Computed values

RuNi(11-20) (space group P3m1), 5.2 Å film | HSEsol | average DOS within approximately ±0.2 eV of the Fermi level: 0.400 states/eV per atom | spin polarization near the Fermi level: -9.88 % | largest local magnetic moment (spin contribution): 2.071 μB
SrScP (space group P4/nmm), (100) surface, 10.4 Å film | HSE06 | average DOS within approximately ±0.2 eV of the Fermi level: 0.514 states/eV per atom
Co3Ga4(0001) (space group R-3m), 6.4 Å film | PBEsol | average DOS within approximately ±0.2 eV of the Fermi level: 0.629 states/eV per atom
TiTa2Nb2 (space group C2/m) | PBEsol | average DOS within approximately ±0.2 eV of the Fermi level: 1.519 states/eV per atom
TiNiP (space group Pnma), (001) surface, 10.3 Å film | WC | average DOS within approximately ±0.2 eV of the Fermi level: 0.912 states/eV per atom
Ni3Cu (space group C2/m), (010) surface, 4.9 Å film | PBEsol | average DOS within approximately ±0.2 eV of the Fermi level: 1.669 states/eV per atom | spin polarization near the Fermi level: -78.93 % | largest local magnetic moment (spin contribution): 0.675 μB
TiPt2Zn2 (space group C2/m), (001) surface, 8.8 Å film | HSE06 | average DOS within approximately ±0.2 eV of the Fermi level: 0.313 states/eV per atom
BaAg2AlSe4(100) (space group I222), 10.4 Å film | mTASK (remark: doubtful: a label or description may not fit the structure that was computed) | average DOS within approximately ±0.2 eV of the Fermi level: 0.366 states/eV per atom
BaIrGa2 (space group R-3m) | vdW-DF3-opt1 | average DOS within approximately ±0.2 eV of the Fermi level: 0.715 states/eV per atom | average band velocity magnitude at EF: 5.148 10⁵ m/s
PdSnSe3 (space group P2_1/m), isolated sheet, 2 layers | rVV10 (remark: doubtful: the k-mesh, or the interpolation on it, may be too coarse) | average DOS within approximately ±0.2 eV of the Fermi level: 0.381 states/eV per atom
Ti3AgS6(11-20) (space group R-3), 5.8 Å film | BEEF-vdW | average DOS within approximately ±0.2 eV of the Fermi level: 0.905 states/eV per atom
CsRu2As2(101) (space group I4/mmm), 15.5 Å film | MGGAC | average DOS within approximately ±0.2 eV of the Fermi level: 0.668 states/eV per atom
BaPt2InSn(010) (space group P2_1/m), 9.3 Å film | HSE06 | average DOS within approximately ±0.2 eV of the Fermi level: 0.407 states/eV per atom
ZrCu3(0001) (space group P6_3/mmc), 8.4 Å film | r²SCAN+SOC | average DOS within approximately ±0.2 eV of the Fermi level: 0.752 states/eV per atom
VW4Si3(101) (space group I4/mcm), 10.7 Å film | r²SCAN+SOC | average DOS within approximately ±0.2 eV of the Fermi level: 0.685 states/eV per atom
La2PdAl2(110) (space group C2/m), 8.4 Å film | PBEsol | average DOS within approximately ±0.2 eV of the Fermi level: 0.857 states/eV per atom